triclinic Ba₂Ag₄Sn₂SeS₅Te₂ (P1) by vdW-DF -> mean electron effective mass 0.32 electron masses
orthorhombic SnO (Pmn2₁), biaxially strained by -1% in the (100) plane by r2SCAN+D3(BJ) -> mean electron effective mass 0.34 electron masses
CaSbAsO6 (P312) by HSE06 -> mean electron effective mass 0.42 electron masses
monoclinic C₈H₂Cl₄O₄ (C2/m), 3 GPa by rVV10 -> mean electron effective mass 2.13 electron masses
Mg2CdHgSe4 (I-42m) by r2SCAN -> mean electron effective mass 0.15 electron masses
tetragonal K₃MnCl₅ (I4/mcm) by r2SCAN (remark: doubtful) -> mean electron effective mass 4.95 electron masses
orthorhombic AgCNSe (Pnnm), +2.4% biaxial strain in (010), no Poisson relaxation by PBEsol -> mean electron effective mass 0.43 electron masses
SrMgYTaO6 (F-43m) by rMS-RPBEl -> mean electron effective mass 0.80 electron masses
monoclinic Si₂GeC₃ (Cm), biaxially strained by -1.6% in the (100) plane by PBEsol (remark: doubtful) -> mean electron effective mass 0.41 electron masses
BaBiSbO6 (P312) by PBEsol+D3(BJ) -> mean electron effective mass 0.46 electron masses
1:2 ordered perovskite Ba₃MgTa₂O₉, 3 GPa by HSE06 -> mean electron effective mass 0.66 electron masses
cubic SiH₄ (I4̄3m), biaxially strained by -0.8% in the (111) plane by HSE06+D3 (remark: doubtful) -> mean electron effective mass 0.92 electron masses
K2PdHg2Cl8 (C2/m), +3% biaxial strain in the (100) plane, other dimensions held by LDA (remark: doubtful: it relaxed to a cell whose proportions differ from the given one's by over 8%) -> mean electron effective mass 2.04 electron masses
SrY2Cl8 (P4/mmm) by HSE06 -> mean electron effective mass 0.93 electron masses
tetragonal AgBiTe₂ (I4̄2d) by TM -> mean electron effective mass 0.57 electron masses
tetragonal YScAl₂N₄ (I4̄m2) by LMBJ (remark: doubtful) -> mean electron effective mass 0.52 electron masses
orthorhombic MgCdPb₂O₄ (Pmm2), in the unit cell of MgCdSn₂O₄ by rev-vdW-DF2 (remark: doubtful) -> mean electron effective mass 0.49 electron masses
monoclinic BaZrHf₂O₇ (C2) by AM05 (remark: doubtful) -> mean electron effective mass 1.59 electron masses
Ba5N2SeS (Cm), on the lattice of Sr5N2SeS by PBEsol -> mean electron effective mass 0.50 electron masses
triclinic C₇H₅NO₅ (P1̄), biaxially strained by +0.8% in the (100) plane by r2SCAN+rVV10 (remark: doubtful) -> mean electron effective mass 3.46 electron masses
monoclinic Si₄H₈N₂S₂ (C2/c) by r2SCAN+rVV10 -> mean electron effective mass 1.17 electron masses
B8 MgTe, under uniaxial strain of +2% in the [112̄0] direction by LDA -> mean electron effective mass 0.28 electron masses
trigonal Cs₂La₂TeSe₃ (P3m1), biaxially strained by +2% in the (112̄0) plane by r2SCAN (remark: doubtful) -> mean electron effective mass 0.62 electron masses
layered hexagonal MgMoN₂, under uniaxial strain of -0.5% in the [112̄0] direction by GLLB-SC -> mean electron effective mass 0.59 electron masses
rhombohedral K₂O (R3̄m) by rev-vdW-DF2 -> mean electron effective mass 0.44 electron masses
tetragonal Nb₉AsO₂₅ (P4/n), under uniaxial strain of -3% in the [110] direction by HSE06 (remark: doubtful) -> mean electron effective mass 1.21 electron masses
triclinic InSeO₃F (P1̄) by PBEsol -> mean electron effective mass 0.76 electron masses
orthorhombic CdZn₄S₂Se₃ (Imm2), biaxially strained by -1% in the (100) plane by HSE06 -> mean electron effective mass 0.15 electron masses
rhombohedral Sr₂SiGeH₁₂ (R3̄m), biaxially strained by +2.4% in the (0001) plane by PBEsol -> mean electron effective mass 0.30 electron masses
SrYAgSe3 (Cmcm), +1.5% biaxial strain in the (100) plane, other dimensions held by PBEsol -> mean electron effective mass 0.70 electron masses
monoclinic SrLi₂Se₂ (C2/c) by HSE06 (remark: doubtful) -> mean electron effective mass 0.27 electron masses
Ga5Al3Se7S (P3m1), at 1.5 GPa by LDA -> mean electron effective mass 0.20 electron masses